Computed values

Lu2HfN2S2 (I4/mmm), on the lattice of Ce2HfN2S2
functional: PBEsol
average nearest-neighbor distance: 2.384 Å
average distance from the Lu site to its 14 nearest neighbors: 3.036 Å

Co2FeSi (Fm-3m), +3% uniaxial strain along [111]
functional: r²SCAN
net spin moment: 1.50 μB per atom
measured: unstrained Co2FeSi (L2_1, Fm-3m): saturation moment per atom = 1.5 μB (ordered bulk samples)

CsRb2RhO4 (I-4m2), -3% uniaxial strain along [001], other dimensions held
functional: HSE06
net spin moment: 0.25 μB per atom

ZnPo (F-43m)
functional: optB88-vdW
remark: without LO-TO splitting
highest Γ-point phonon frequency: 154 1/cm

Ba2NiN2 (I4/mmm)
functional: HSE06
calculated Eg: 1.47 eV

Y7LuC3N (R3m), at 4.5 GPa
functional: BEEF-vdW
calculated Eg: 0.00 eV

Cu2In2O2SSe (P4mm)
functional: HSE06+D3(BJ)
remark: doubtful: it includes the strain energy of another functional's geometry
formation energy: -0.77 eV per atom

Ta3Nb4 (R3m), on the lattice of Ta3Mo4
functional: LDA
density of electronic states g(E) within roughly 0.2 eV on either side of the Fermi level: 1.331 states/eV per atom

Al2BN2As (P3m1), on the lattice of Al2BN2P
functional: HSE06
density of electronic states g(E) within roughly 0.4 eV on either side of the Fermi level: 0.110 states/eV per atom

Ba4Mg3Al (P4/mmm)
functional: PBEsol
remark: without LO-TO splitting
highest Γ-point phonon frequency: 165 1/cm

LaSnSbO6 (P-31c)
functional: PBEsol
volume: 14.2 A^3/atom

HfVMoGa4 (I-4m2)
functional: HSE06
volume: 15.5 A^3/atom

TaTiWMo5 (I4mm)
functional: PBEsol
density of electronic states g(E) within roughly 0.2 eV on either side of the Fermi level: 0.535 states/eV per atom

Cs2SiF6 (Fm-3m), -1% biaxial strain in the (111) plane
functional: HSE06
calculated Eg^dir: 9.146 eV
strain energy per atom: 0.314 meV/atom
average in-plane stress (tensile positive): -0.262 GPa

Sc2FeAl4Ga2 (I4/mmm)
functional: LDA
formation energy: -0.51 eV per atom

Cu2HgGeSeS2Te (Cm)
functional: PBEsol
volume: 22.3 A^3/atom

Zr2Cr2CN3 (Imm2), on the lattice of Zr2Mo2CN3
functional: PBEsol+DMFT
largest persistent d-electron local moment in the paramagnet: 0.806 μB
max. instantaneous d moment: 2.049 μB
quasiparticle mass renormalisation: 1.909

PtIn7 (Fm-3m)
functional: PBEsol
formation energy: 0.03 eV per atom

Pt3PdTe8 (R-3m)
functional: BEEF-vdW
density of electronic states g(E) within roughly 0.4 eV on either side of the Fermi level: 0.390 states/eV per atom

Ta2Co3Al (P4/mmm)
functional: LDA
calculated Eg: 0.00 eV

ZrSnPtSe3Te3 (Cm), +1.6% biaxial strain in the (100) plane
functional: r2SCAN+D3(BJ)
volume: 27.1 A^3/atom

IrNi2Sn (P4/mmm)
functional: PBEsol
formation energy: -0.14 eV per atom

La5P4Sb (Immm), on the lattice of La5As4Sb
functional: PBEsol
density of electronic states g(E) within roughly 0.2 eV on either side of the Fermi level: 0.141 states/eV per atom

Ni6AlSe2 (I4mm)
functional: r²SCAN
remark: doubtful: the average over energy may be far from the value at the Fermi level itself, and can even change the other way
density of electronic states g(E) within roughly 0.2 eV on either side of the Fermi level: 0.606 states/eV per atom

Sr2OTe (P4/nmm), at 6 GPa
functional: r²SCAN
hole effective mass mh* harmonically averaged over directions: 0.649 mₑ
median photon energy hν for optical transitions: 6.286 eV

Cs2NaSbO4 (I-4)
functional: r²SCAN
calculated Eg: 3.44 eV

Ba3NiO4 (R-3c), -1% uniaxial strain along [0001]
functional: PBEsol
net spin moment: 0.25 μB per atom

Ga6AlPSb6 (Imm2)
functional: PBEsol
formation energy: -0.15 eV per atom

Co3Ni (P-6m2), -0.5% biaxial strain in the (0001) plane
functional: rSCAN
net spin moment: 1.47 μB per atom

Sc2Ni3MnGe4 (P-4m2), on the lattice of Y2Ni3MnGe4
functional: r²SCAN
density of electronic states g(E) within roughly 0.2 eV on either side of the Fermi level: 0.494 states/eV per atom
spin polarisation near the Fermi level: 0.54 %
largest local magnetic moment (spin contribution): 3.621 μB

La2AlInO6 (R-3)
functional: MS2
conduction-band effective mass: 0.72 mₑ

Al7GaP2As6 (Pmm2)
functional: LDA
remark: doubtful: it includes the strain energy of another functional's geometry
formation energy: -0.48 eV per atom